| Formula | System | Functional | Remark | Result |
|---|---|---|---|---|
| antipolar orthorhombic Pbca Hf0.5Zr0.5O2 with a cerium cation fraction of 6.25% | fully relaxed Hf15Zr15Ce2O64 supercell, one special quasi-random structure | r2SCAN+rVV10 | - | mean Bader charge of Ce 2.41 e; mean Bader charge of Hf 2.73 e; mean Bader charge of Zr 2.69 e; mean Bader charge of O -1.35 e |
| SiH2OH adsorbed on the Ru(10-11) surface | - | RPBE//rev-vdW-DF2 | the same calculation in rev-vdW-DF2 missed its lab check; some starts fell apart, so it may be short-lived | formation energy (against H2O(g), SiH4(g) and H2(g)) -2.61 eV |
| gas-phase reaction MoCl2 → MoCl + Cl | - | a collision-limit estimate on ωB97M(2)//PBE0-D3(BJ) | not checked against measurements | log10 of an upper bound on the high-pressure rate constant in s⁻¹ (200 °C) -27.1; log10 of an upper bound on the high-pressure rate constant in s⁻¹ (300 °C) -19.6; log10 of an upper bound on the high-pressure rate constant in s⁻¹ (400 °C) -14.4 |
| sublimation Rh2(C3H3N2)2(CO)4(s) → Rh2(C3H3N2)2(CO)4(g) (C3H3N2 has SMILES c1cn[n-]c1) | molecular crystal in the Pnma structure, primitive cell containing 4 formula units | PBE0-D4//rev-vdW-DF2 | the same calculation in rev-vdW-DF2 missed its lab check on differences between like compounds | static sublimation energy (no vibrations) 107.5 kJ/mol; sublimation enthalpy at 298 K (estimated as the static energy minus 2RT) 102.6 kJ/mol; D4 dispersion part of the static sublimation energy 126.7 kJ/mol |
| clean Ir(111) surface | O atom (bonded to H and C) of intact adsorbed HCOOH, adsorbed at an areal density of 0.98/nm² | RPBE ΔSCF on r2SCAN+rVV10 geometries | - | core-level O 1s binding energy (from the Fermi level, calibrated to one measured line) 533.16 eV |
| atomic N adsorbed on Mo(110), with half a layer of O in threefold hollows (2×1) | areal density of adsorbates: 0.89 nm⁻² | rev-vdW-DF2 | not checked against measurements | adsorption energy (negative if bound) -6.28 eV; adsorption energy (against half a free N2 molecule) -1.12 eV |
| the gas-phase reaction Al(CH3CH(CH2)CH3)2(hfac) → Al(CF2C(O)CHC(CF3)O)(CH3CH(CH2)CH3) + CH3CH(CH2F)CH3 | hfac: hexafluoroacetylacetonate | RPBE//PBE0-D3(BJ) | not checked against measurements | reaction enthalpy at 298 K 58.5 kJ/mol |
| W(110) clean surface | reaction SiMe3* → SiMe2* + Me* (further dissociation; following SiMe3(NMe2) → SiMe3* + NMe2*; the grafted Si is bonded to three W of the surface), surface supercell of 1.13 nm² | transition-state theory on RPBE//r2SCAN+rVV10 | not checked against measurements | log10 of the rate constant of crossing the barrier in s⁻¹ (100 °C) 6.5; log10 of the rate constant of crossing the barrier in s⁻¹ (200 °C) 7.9; log10 of the rate constant of crossing the barrier in s⁻¹ (300 °C) 8.8; log10 of the rate constant of crossing the barrier in s⁻¹ (400 °C) 9.4 |
| non-crystalline InGaZnO4 | O atom (bonded to 1 In, 1 Ga and 2 Zn; 3.35 Å from the defect) at interstitial H (charge -1; as H on metal; nearest metals Zn at 1.7 Å, Ga at 1.8 Å, Zn at 2.7 Å, Ga at 2.9 Å and Zn at 3.0 Å) | LAK on r2SCAN geometries | such values missed their lab check; a learned potential made the glass; usually not the lowest form at this charge | quadrupole coupling C_Q of ¹⁷O 1.09 MHz |
| S at the Rh(111)/α-Al2O3(0001) coincidence interface with Al-terminated α-Al2O3 | area per solute 0.75 nm², supercell with 3:1 surface cells, rotation angle 30°, in-plane strains in Al2O3 of -2.2% and -2.2% | RPBE | the same calculation in r2SCAN missed its lab check; an idealized interface, with no sites tried inside the Al2O3; the cell's two interfaces act on each other across the thin layer | Rice-Wang change in the work of separation per solute atom (negative if embrittling) (solute on the Rh fracture surface) -2.18 eV |
| AlN | complex of a substitutional B impurity at the Al site and H at an interstitial site, charge +1, Cs symmetry, local vibrational mode: the 3rd highest of 3 | r2SCAN | - | isotope shift of the harmonic wavenumber (D in place of the defect's H) -8.4 cm-1; harmonic H/D wavenumber ratio (D in place of the defect's H) 1.009; isotope shift of the harmonic wavenumber (¹⁰B in place of ¹¹B at the defect's B) 26.3 cm-1 |
| dissociation of adsorbed CCN into C2* and N* on Si-terminated t-WSi2(112) (tetragonal) | - | r2SCAN+rVV10//rev-vdW-DF2 | the same calculation in rev-vdW-DF2 missed its lab check; a much lower path may exist | activation barrier from the adsorbed reactant 1.77 eV |